First-principles data

At the B2GP-PLYP-D3(BJ)//ωB97X-D3(BJ) level, bond scission in a free Y(NH2)2 molecule to form Y(NH2) and NH2 (remark: not checked against measurements) shows a D_0 of 3.64 eV. At the DD-r²SCAN level, interstitial iron in β-Si3N4 (net spin moment: 3 μB for charge -1, 2 μB for charge -2, metastable defect configuration for charge -2) shows a generalized coordinate change ΔQ, charge states -1/-2 of 1.78 amu^½ Å and a peak atomic displacement for the -1/-2 charge-state pair of 0.24 Å. At the LAK on r²SCAN geometries level, an H atom (neighbours Ga at 1.57 Å (which has 3 O), Zn at 2.03 Å (4 O); nearest O at 2.37 and 2.71 Å) at an O vacancy holding one H (charge +1; as H on metal; the missing O was bonded to 2 Ga and 1 Zn; nearest metals Ga at 1.8 Å, Zn at 2.1 Å, Ga at 2.3 Å, Zn at 2.9 Å and In at 3.2 Å) in non-crystalline In–Ga–Zn oxide with [In]:[Ga]:[Zn] = 2:1:2 (remark: such values missed their lab check, which had only other elements; a learned potential made the glass) shows a ²H quadrupole coupling constant C_Q of 0.076 MHz and an electric-field-gradient (EFG) asymmetry η of 0.15. At the r²SCAN on r²SCAN+rVV10 geometries level, a C atom (bonded to H and 2 O) of intact adsorbed HCOOH on am-InGaZnO4 with a surface OH concentration of 6.9 per nm² (adsorbed at an areal density of 0.86/nm²) (remark: one small patch, and a learned potential made the glass; the surface is metastable, as it has a lower form; less sure, as electrons probably drifted into a level that the hole pulls down) shows a Q_Bader of C (final state, incl. core-hole charge) of 0.49 e and a Bader electron gain ΔN of the adsorbate in response to core ionization (overestimates the transferred charge) of 0.41. At the RPBE//rev-vdW-DF2 level, CH3CH2CHCH2* on Mo(110) (remark: the same calculation in rev-vdW-DF2 missed its lab check) shows an adsorption energy E_ads (negative = bound) of -0.64 eV and an E_f (vs. CH4(g), H2(g)) of 3.18 eV. At the B3LYP-D4/C-PCM level, the second transition state in the aqueous cleavage of the Si-H bond of Si(OSiH3)3-H (a cluster model of silicon's native oxide) by HO2⁻ (keeping its O-O bond) (3 further explicit waters, etchant at 1 mol/L, associative path; at this point: Si-H breaks and H transfer) shows a distance between the central Si and the leaving H of 1.984 Å and a magnitude of the imaginary frequency ν‡ of 838 1/cm. According to RPBE, the (110) twin boundary in B20 CoSi (remark: not checked against measurements; a lower structure may exist) has a GB energy of 0.921 J m⁻². At the r²SCAN+rVV10 level, monoclinic (P21/c) Hf0.5Zr0.5O2 with S on 3.12% of the anion sites (0 GPa, Hf16Zr16O62S2 quasirandom supercell, single configuration) (remark: not checked against measurements) shows a relative energy with respect to the ferroelectric Pca2_1 phase of -47.3 meV per formula unit. At the hybrid DFT (HSE06) level, boron at the oxygen position in zircon-type HfSiO4 shows a d_min(B–Si), q = -3 of 1.79 Å and a B displacement from the ideal lattice site, charge state -3 of 0.33 Å. At the r²SCAN+rVV10 level, Ta(NMe2)5 adsorbed on bare Rh(111) (not dissociated, surface concentration 1.01E14 cm-2) (remark: at best metastable, as a reacted form is lower in r2SCAN+rVV10) shows a minimum Ta-Rh distance between adsorbate Ta and surface Rh of 2.69 Å, a minimum C-Rh distance between adsorbate C and surface Rh of 2.46 Å, a minimum N-Rh distance between adsorbate N and surface Rh of 2.12 Å, a minimum H-Rh distance between adsorbate H and surface Rh of 1.91 Å, a largest change in Ta–N bond distance upon adsorption of 0.297 Å and a largest change in C–N bond distance upon adsorption of 0.031 Å. At the ωB97M-V/SMD//B3LYP-D4 with no outer waters and a literature proton hydration energy level, the aqueous equilibrium C4H16N3³⁺ ⇌ C4H15N3²⁺ + H⁺ (ligand, in any protonation state: diethylenetriamine) (remark: this method missed its lab check; the method's mean absolute error on like measurements is 3.0 log units) shows a −log₁₀ Ka (T = 25 °C) of -0.1 and a ΔrG° at 25 °C of -0.6 kJ mol⁻¹. According to DFT (r2SCAN), the C-doped bcc W Σ75 (3 -4 0)/(2 -11 10) 52.2° asymmetric GB (lowest-energy solute arrangement identified, 2.66 per nm²) has a minimum C-W distance of 2.01 Å, a Bader charge averaged over the carbon impurity atoms of -1.57 e and an average volume of the Voronoi polyhedra around the C solute atoms of 11.2 Å³. At the r²SCAN+rVV10 level, the reaction ZrCl* + F* + SiCl4(g) → ZrCl2* + SiFCl3(g) at a top Zr atom (originally bonded to 6 F) on β-phase ZrF4(-111) (A = 1.80 nm² per surface cell) (remark: not checked against measurements) shows a reaction energy ΔE for taking up the ligand of -0.05 eV. According to r²SCAN+rVV10//rev-vdW-DF2, the elementary step *Al(N(CH3)2)F2 → *Al(N(CH3)2)F + *F on IrAl(110) (Al/Ir-terminated) (remark: the same calculation in rev-vdW-DF2 missed its lab check) has an activation energy from the adsorbed reactant of 1.00 eV and an apparent activation energy relative to the gas-phase reactant of -1.90 eV. At the scalar-relativistic MP2 level, an isolated neutral S–Pt atom pair (lowest state found, referenced to the free atoms) (remark: not checked against measurements) shows a two-body interaction energy at 0.45 Å separation of 2409.4 eV, a two-body interaction energy at 0.5 Å separation of 1737.5 eV, a two-body interaction energy at 0.6 Å separation of 963.5 eV, a two-body interaction energy at 0.7 Å separation of 570.1 eV, a two-body interaction energy at 0.8 Å separation of 346.5 eV and a two-body interaction energy at 0.9 Å separation of 210.0 eV. According to hybrid DFT (HSE06), B2 LuZn (Pm-3m) (r2SCAN structure) has a ρ₀ × λ, isotropic constant electron mean free path of 11.1 ×10⁻¹⁶ Ω m².